formula & space group & functional & bulk modulus [GPa] \\
\hline
Th2CH2 & P-3m1 & PBEsol & 119 \\
Ga2S2Sc4Si2SrY & Cmcm & r2SCAN & 76 \\
WMoPt4 & Pmmm & r2SCAN & 306 \\
Bi2Ca3Pd15 & P4/mmm & r2SCAN & 121 \\